First-principles data

r2SCAN meta-GGA run on Sr-Ca-Pd compound Sr2CaPd2 [Immm] finished: C11 = 68.0 GPa, C12 = 36.5 GPa, C13 = 29.6 GPa, C22 = 63.5 GPa, C23 = 10.9 GPa, C33 = 39.8 GPa
r2SCAN meta-GGA run on bismuth copper sulfide (BiCuS) [P1] finished: C45 = -0.3 GPa, C46 = -0.1 GPa, C56 = 4.1 GPa